Mn3Se4 (Fd-3m) by BEEF-vdW → heat of formation -0.49 eV/atom
CrFe2Rh (#139) by r2SCAN meta-GGA (remark: doubtful) → heat of formation -0.05 eV/atom
Pd2SbSc (#225) by DFT (PBEsol) → heat of formation -0.85 eV/atom
CGaTi2 (#160) by RPA@r²SCAN → heat of formation -0.76 eV/atom
Cu2LaLuO6 (#155) by MACE-MPA-0 (machine-learned potential) → heat of formation -2.13 eV/atom
C2P13 (#166) by DFT (PBEsol) → heat of formation 0.68 eV/atom
Ni3Ti2V (#166) by PET-OMat-S (machine-learned potential) → heat of formation -0.30 eV/atom
HfMo2Se8 (P-3m1) by rVV10 → heat of formation -0.24 eV/atom
CGaMnTi (#187) by r2SCAN meta-GGA (remark: doubtful: it includes the strain energy of another functional's geometry) → heat of formation -0.47 eV/atom
CSiZr2 (#194) by PET-MAD-S 1.6 (machine-learned potential) → heat of formation -0.86 eV/atom
AsErPd (#216) by r2SCAN meta-GGA → heat of formation -1.29 eV/atom
Li2Rh3 (#166) by optPBE-vdW → heat of formation -0.04 eV/atom
Cl6KNaPu (#8) by MACE-MPA-0 (machine-learned potential) → heat of formation -1.95 eV/atom
CaGeTe2 (#123) by r²SCAN+SOC (remark: doubtful: it includes the strain energy of another functional's geometry) → heat of formation -0.89 eV/atom
Nb2SiC (P63/mmc) by SevenNet-l3i5 (machine-learned potential) → heat of formation -0.59 eV/atom
CaPbTe2 (#123) by RPA@r²SCAN (remark: doubtful: it includes the strain energy of another functional's geometry) → heat of formation -1.16 eV/atom
Al4AsAu3BaSr (#25) by HSE06 hybrid DFT → heat of formation -0.62 eV/atom
AsC4HfZr4 (#139) by HSE06 hybrid DFT (remark: doubtful: it includes the strain energy of another functional's geometry) → heat of formation -0.87 eV/atom
Al12Y (#225) by DFT (PBEsol) → heat of formation 0.40 eV/atom
FeRhPd2 (P4/mmm) by HSE06 hybrid DFT (remark: doubtful: it includes the strain energy of another functional's geometry) → heat of formation -0.29 eV/atom
Bi6S4Se2Te3 (Cm) by PET-OMAD-S (machine-learned potential) (remark: doubtful: it includes the strain energy of another functional's geometry) → heat of formation -0.33 eV/atom
ordered Rb0.5Cs0.5ScS2 (#187) by TM → heat of formation -1.85 eV/atom
AgInNi2Sb (#156) by vdW-DF-cx → heat of formation 0.00 eV/atom
Al4InN12Sc6Y (#8) by PET-OMAD-S+D3(BJ) (machine-learned potential) → heat of formation -1.50 eV/atom
HgIn4P4Se (#160) by DFT-LDA (remark: doubtful: it includes the strain energy of another functional's geometry) → heat of formation -0.21 eV/atom
Sr2ZrPbO6 (C2/m) by optB88-vdW (remark: doubtful: it includes the strain energy of another functional's geometry) → heat of formation -2.84 eV/atom
Ca2O8Zr3 (#12) by DFT-LDA (remark: doubtful: it includes the strain energy of another functional's geometry) → heat of formation -3.73 eV/atom
Ag4Sn (#166) by r2SCAN meta-GGA → heat of formation 0.10 eV/atom
Al4SiO8 (C2/m) by DFT-LDA (remark: doubtful: it includes the strain energy of another functional's geometry) → heat of formation -3.36 eV/atom
WCu8 (I4/mmm) by DFT (PBEsol) → heat of formation 0.20 eV/atom
C14H14Cl2N2OZn (#2) by r²SCAN+D3(BJ) (remark: doubtful: the cell isn't fully relaxed) → heat of formation -0.25 eV/atom
lithium metaarsenite (#11) by r²SCAN+D3(BJ) → heat of formation -1.67 eV/atom